Calculated properties

Q: What does DFT-PBEsol give for a neutral vacant P site in SrAuP (space group No. 47) (simulation box of 24 atoms)?
A: The density of states within about 0.4 eV of the Fermi level is 0.268 states/eV per atom.

Task: estimate the DFT-HSE06 result for a neutral vacant Zr site in Hf₃ZrC₄ (space group No. 123) (simulation box of 32 atoms).
Answer: density of states within about 0.4 eV of the Fermi level 0.178 states/eV per atom

Task: estimate the DFT-HSE06 result for Ga₇AlN₆P₂ (space group No. 156).
Answer: density of states within about 0.4 eV of the Fermi level 0.031 states/eV per atom

Task: estimate the DFT-r2SCAN result for Ta substituting for vanadium in Mg₂VRh₅B₂ (space group No. 127) (substitution level 1/4).
Answer: density of states within about 0.4 eV of the Fermi level 0.330 states/eV per atom, spin polarisation near the Fermi level 31.59 %, net spin moment of the cell 2.423 μB and largest spin moment on one atom 1.099 μB

Q: What does BEEF-vdW give for a neutral vacant Zn site (8-fold site) in MgY₃Zn₄ (space group No. 166) (simulation box of 32 atoms)?
A: The density of states within about 0.4 eV of the Fermi level is 0.716 states/eV per atom.

Task: estimate the r2SCAN+D3(BJ)-ATM result for Au substituting for Pd (site 2 of 4) in YV₂Pd₉ (space group No. 123) (substitution level 1/18).
Answer: density of states within about 0.4 eV of the Fermi level 0.633 states/eV per atom, spin polarisation near the Fermi level 52.28 %, net spin moment of the cell 5.748 μB and largest spin moment on one atom 1.672 μB

Q: What does rVV10 give for Te substituting for S in 2H-tantalum disulfide (space group No. 194) (substitution level 1/16) (remark: doubtful: the cells may differ in a second way, such as a distortion that only some of them made, so their differences needn't come from the stated change)?
A: The density of states within about 0.4 eV of the Fermi level is 0.640 states/eV per atom.

Q: What does DFT-PBEsol give for Al substituting for In (10-fold site) in Zn2In3 (space group P63/mmc) (1 in 18)?
A: The density of states within about 0.4 eV of the Fermi level is 0.365 states/eV per atom.

Q: What does DFT (LDA) give for Ni substituting for Ti (12-fold site) in Ti5Se4 (space group I4/m) (1 in 15)?
A: The density of states within about 0.4 eV of the Fermi level is 0.802 states/eV per atom.

Q: What does HSE12 give for delta-Al₃Ni₂?
A: The density of states within about 0.4 eV of the Fermi level is 0.198 states/eV per atom.

Task: estimate the TM result for neutral antisite Ir on the Ta sublattice in LaTa₂Ir₂ (space group No. 139) (simulation box of 25 atoms).
Answer: density of states within about 0.4 eV of the Fermi level 0.704 states/eV per atom

Q: What does DFT-r2SCAN give for Cd substituting for Ag (next to 9 Ag and 3 Co) in CoAg (space group No. 187) (substitution level 1/27) (remark: doubtful: the cells may differ in a second way, such as a distortion that only some of them made, so their differences needn't come from the stated change)?
A: The density of states within about 0.4 eV of the Fermi level is 0.594 states/eV per atom, the spin polarisation near the Fermi level is -56.48 %, the net spin moment of the cell is 51.96 μB and the largest spin moment on one atom is 2.117 μB.